Simulation summary

compound	space group	case	functional	result
Nb2Sn3	Cmce	(001) surface, 14.2 Å film	rev-vdW-DF2	WF 4.51 eV
tetragonal RuCo2Al3	P4/mmm	-	vdW-DF-cx	density of states within about 0.4 eV of the Fermi energy 0.522 states/eV per atom
CaScSe2	R-3m	-	PET-MAD-S 1.6 (machine-learned potential)	lowest zone-center optical phonon frequency (negative if imaginary) 144.8 cm-1
monoclinic KGeF3 (0 1 0)	P21/m	d_slab = 11.2 Å	DFT (PBEsol)	surface energy per unit area 0.18 J/m^2